Simulation summary

A Pb atom occupying a Zr lattice site in rhombohedral Zr₂Al₄C₅ (space group R3̄m) (substituted fraction x = 1/6) was studied in MS-PBEl, where its mean density of states in a window of roughly ±0.4 eV centred on EF equals 0.160 states/eV per atom.
tetragonal MoW₅Nb₄ (space group P4/mmm) was studied in r2SCAN, where its mean density of states in a window of roughly ±0.4 eV centred on EF equals 0.555 states/eV per atom.
Within HISS, tetragonal W₄TaSi₁₀ (space group I4/mmm) is found to have a mean density of states in a window of roughly ±0.4 eV centred on EF of 0.122 states/eV per atom.
tetragonal ZnPd₃Sr₂Si₄ (space group P4̄m2) was studied in WC, where its mean density of states in a window of roughly ±0.4 eV centred on EF equals 0.410 states/eV per atom.
A Cd atom occupying a Mn lattice site (site 1 of 2) in rhombohedral CrMn₄Se₈ (space group R3̄m) (substituted fraction x = 1/8) was studied in r2SCAN, where its mean density of states in a window of roughly ±0.4 eV centred on EF equals 0.306 states/eV per atom, its spin polarization near the Fermi level equals 97.05 %, its cell spin magnetic moment equals 31 μB and its maximum site-projected spin moment equals 4.386 μB.
Within LDA, Fe substituting for Ni in NpNi2 (space group Fd-3m) (6.25% Fe) (remark: doubtful) is found to have a mean density of states in a window of roughly ±0.4 eV centred on EF of 1.984 states/eV per atom, a spin polarization near the Fermi level of 44.66 %, a cell spin magnetic moment of 23.91 μB and a maximum site-projected spin moment of 2.763 μB.
A Pt atom occupying a Pd lattice site in tetragonal Al₄Pd₄Ca₃ (space group I4̄2m) (substituted fraction x = 1/12) was studied in HSE06, where its mean density of states in a window of roughly ±0.4 eV centred on EF equals 0.407 states/eV per atom.
Within r2SCAN, a Nb atom occupying a Ti lattice site in tetragonal In₂Rh₃Ti (space group P4/mmm) (substituted fraction x = 1/4) is found to have a mean density of states in a window of roughly ±0.4 eV centred on EF of 0.581 states/eV per atom.